Calculated properties

β-CoB4O7(110) (outermost layer BO, subsurface 3 O) was studied in r2SCAN+U, where its surface energy σ equals 0.58 J m-2.

Within r2SCAN meta-GGA, rock-salt HoS(100) (outermost layer HoS, subsurface HoS) is found to have a surface energy σ of 0.67 J m-2.

Within r2SCAN meta-GGA, Zr3Ru4Sb(0001) [R-3m] (outermost layer a half-occupied layer of Sb, subsurface Ru) is found to have a surface energy σ of 1.46 J m-2.

Within r2SCAN meta-GGA, Sr2GeO4(001) [P21/c] (outermost layer SrO, subsurface O) is found to have a surface energy σ of 0.83 J m-2.

The (001) surface of TlI [Cmcm] (ending in TlI over TlI) was studied in r2SCAN+rVV10, where its surface energy σ equals 0.27 J m-2.

Within r2SCAN meta-GGA, ordered Ba0.2Sr0.8O(101) [C2/m] (outermost layer BaSr4O5, subsurface BaSr4O5) is found to have a surface energy σ of 0.56 J m-2.

ScMgAu2Si2(0001) [P-6m2] (outermost layer a half-occupied layer of Mg, subsurface Au) was studied in r2SCAN meta-GGA, where its surface energy σ equals 1.15 J m-2.

The (001) surface of LaYCuSi3 [Fmmm] (ending in half a plane of La over 2 Si) was studied in r2SCAN meta-GGA, where its surface energy σ equals 1.49 J m-2.